Computed values

Crystal & Case & Method & Remark & +1/0 CTL referenced to the VBM of amorphous In$_{2}$O$_{3}$ [eV] \\
\hline
V_O+NH near the interface of amorphous HfO$_{2}$ on amorphous In$_{2}$O$_{3}$ & 0.6 Å into the amorphous In2O3 from interface 1 & HSE06 & one site in one model; a metastable level; the glass itself may hold the carrier; this method missed its lab check & 0.89 \\